DFT results

two-atom system of uncharged Kr and La in free space, lowest electronic state found, interaction energy divided by the bare nuclear Coulomb repulsion; scalar-relativistic r2SCAN (remark: not checked against measurements; r2SCAN's free La atom has a configuration that isn't the lowest in CCSD(T)); screening function at r = 1.1 Å: 0.00656; screening function at r = 1.2 Å: 0.00503; screening function at r = 1.3 Å: 0.00383; screening function at r = 1.4 Å: 0.00291; screening function at r = 1.5 Å: 0.00220; screening function at r = 1.6 Å: 0.00168
surface reaction RuF(ads) → Ru(ads) + F(ads) on Ru(0001); harmonic transition-state theory on optB88-vdW//rev-vdW-DF2 (remark: the same calculation in rev-vdW-DF2 missed its lab check on barriers); log10 k_fwd (s⁻¹) at 200 °C: 1.3; log10 k_fwd (s⁻¹) at 300 °C: 3.3; log10 k_fwd (s⁻¹) at 400 °C: 4.7; log10(k_rev/s⁻¹) at 300 °C, per site at unit coverages: 9.4
Al2O3 on GaN(0001), N atom (bonded to 3 Ga at 1.93 to 1.97 Å and 1 Al at 1.98 Å; 3.5 Å from the defect's centre; 0.8 Å into the GaN from the interface at the N face (000-1) of GaN) at interstitial H (charge +1; 2.3 Å into the GaN from the interface at the N face (000-1) of GaN) in a stack; r2SCAN ΔSCF on HSE06 geometries (remark: atoms' shifts narrowly missed their lab check; one small model of the interface; the glass has partly ordered); N 1s binding energy shift with respect to the same atom without the defect: 0.41 eV
initially bare Si(100), with buckled dimers (p(2×2)), then modified (added HF: 0.8 per nm²), recoil ejection of F from the surface, kick along the outward normal to the F atom, which has 1 F-Si bond to the surface and is outermost, 1.18 nm² cell at 0 K; r2SCAN meta-GGA (remark: Bader's method divides the host's own bonds unreliably); average QTAIM charge of the Si atoms directly bonded to it before the impulse: 0.84 e
InGaZnO4 (amorphous, low density, 5.53 g/cm³), O atom (bonded to 1 In, 1 Ga and 1 Zn; 3.73 Å from the defect) at an O vacancy holding one H (charge -1; as H on metal; the missing O was bonded to 3 In and 1 Ga; nearest metals Ga at 2.0 Å, In at 2.2 Å, In at 2.3 Å, In at 2.7 Å and In at 3.0 Å); r2SCAN meta-GGA (remark: such values missed their lab check; a learned potential made the glass; metals trap two of the electrons, and in HSE06 such forms are almost never as stable as charge +1; the sign means little, as η is near 1); nuclear quadrupole coupling constant C_Q of ¹⁷O: 5.31 MHz; EFG asymmetry parameter η: 0.98
a-Si3N4 surface bearing 4.3 NH2 groups and 4.3 NH groups per nm², reaction NH2* + APTES → C9H22NO3Si* + NH3 (APTES = (3-aminopropyl)triethoxysilane), 10 Pa gas pressure, 1.16 nm² cell; transition-state theory on optB88-vdW//r2SCAN+rVV10 (remark: r2SCAN+rVV10 missed its lab check on sticking probabilities; crowded by its periodic images; its edge-sharing tetrahedra may be unusually reactive; one patch of a glass that a learned potential made; the slab has a lower form; with estimated vibrations); log10 of the net turnover frequency in s⁻¹ at 150 °C, neglecting competing reactions: -5.0; log10 of the net turnover frequency in s⁻¹ at 250 °C, neglecting competing reactions: -4.0; log10 of the net turnover frequency in s⁻¹ at 350 °C, neglecting competing reactions: -3.8; log10 of the net turnover frequency in s⁻¹ at 450 °C, neglecting competing reactions: -3.7
4H-SiC [P63mc], Si on C's site next to a vacancy of C, 4H polytype, charge +2, C1 symmetry; PBEsol at r2SCAN's lattice; ⟨d(Si–Si)⟩ over 4 Si neighbors of the defect Si: 2.185 Å
bare W(110), isopropoxodimethylaluminium adsorbed on a full inhibitor layer of aniline (bound by aniline → C6H6N* + ½ H2; 2.0 per nm²), 1.48 nm² cell; transition-state theory on rev-vdW-DF2//r2SCAN+rVV10 (remark: not checked against measurements; with estimated vibrations); activation energy for molecular desorption from the Arrhenius equation at 250 °C: 1.40 eV; lg(k_des/s⁻¹), molecular desorption, T = 150 °C: 3.1; lg(k_des/s⁻¹), molecular desorption, T = 250 °C: 6.4; lg(k_des/s⁻¹), molecular desorption, T = 350 °C: 8.5
SiF2N(CH3)2* → N(CH3)2* + SiF2* on Si-terminated NbSi2(10-12); rev-vdW-DF2; transition-state N–Si bond length for the bond being broken: 2.77 Å; magnitude of the TS imaginary frequency with the slab atoms held fixed: 208 cm-1; net Bader charge on the adsorbate in the activated complex: -0.82 e; ZPVE correction to the forward barrier height: -0.05 eV
two-atom system of uncharged Ne and Se in free space, lowest electronic state found, relative to the separated-atom limit; scalar-relativistic PBE0 (remark: not checked against measurements); potential energy of interaction with the atoms 2.8 Å apart: 0.081 eV; potential energy of interaction with the atoms 3 Å apart: 0.033 eV
2Si+1Ga-backed N dangling-bond trap near Si3N4 on polar-face Al0.25Ga0.75N, 1.1 Å into the amorphous Si3N4 from interface 1, the metal face, (0001), of Al0.25Ga0.75N against Si3N4, total charge 0, reaction: N• + H2 → N-H + H; r2SCAN + transition-state theory with a kT/h prefactor (remark: one path at one site in one model; the released atom ends up bonded, not free; more than one step, with one saddle converged; not checked against measurements); log10 of the forward rate constant (s⁻¹) from the ZPE-corrected barrier at 125 °C: 10.9; log10 of the forward rate constant (s⁻¹) from the ZPE-corrected barrier at 400 °C: 11.9; log10 of the ZPE-corrected reverse rate constant in s⁻¹ at 125 °C: -10.6; log10 of the ZPE-corrected reverse rate constant in s⁻¹ at 400 °C: -0.8
SiO2 (amorphous, densified), one CH4 molecule, deepest energy well in a single cell, centered 2.97 Å from the closest atom of the undisturbed matrix, with a closest contact of 2.52 Å between H and O; r2SCAN+rVV10 (remark: not checked against measurements; the glass is a bond-switching model); ΔE_sol (free gas → dissolved state, negative if exothermic): -0.22 eV; zero-point energy (ZPE) contribution to the energy of solution: 0.07 eV
amorphous oxide with a metal composition of In:Ga:Zn = 2:1:2, In atom (bonded to 5 O; 3.48 Å from the defect) at an O vacancy holding two H (charge 0; as two H on metals; the missing O was bonded to 1 In, 1 Ga and 2 Zn; nearest metals Zn at 2.0 Å, Zn at 2.0 Å, Ga at 2.5 Å, In at 2.8 Å and Zn at 3.1 Å); LAK on r2SCAN geometries (remark: such values missed their lab check, which had only other elements; a learned potential made the glass; includes a lasting rearrangement of the glass); C_Q(¹¹⁵In): 180 MHz
O atom elimination from GeOCl upon gas-phase electron capture to leave the GeCl⁻ anion; CCSD(T)//ωB97X-D3(BJ) (remark: not checked against measurements); Eth (thermochemical, 0 K): 2.77 eV
reaction Mo(PF3)6* → Mo(PF3)5* + PF3* on Si-terminated tetragonal MoSi2(112) precovered with 15.7 Si per nm², slab area 1.65 × 10⁻¹⁴ cm² per cell; r2SCAN+rVV10//rev-vdW-DF2 (remark: this method puts whole depositions too far uphill; the surface itself rearranges; the layer rearranges into a lower form than its reference; the search may have missed a lower arrangement of the layer; the layer is metastable); reaction energy relative to isolated adsorbed species, without coadsorbate interactions: -0.61 eV
monoclinic Al8Mo3 [C2/m], complex of one Al atom on an Mo site and one Mo vacancy, angle between the a and c axes of 101°; r2SCAN meta-GGA (remark: not checked against measurements; a lower path may exist; uses lower magnetic states in which it wasn't relaxed; the path runs obliquely to this direction); ΔVm (c axis): 6.9 Å3; absolute value of the imaginary vibrational frequency at the transition state for the jump along the c axis: 4.8 THz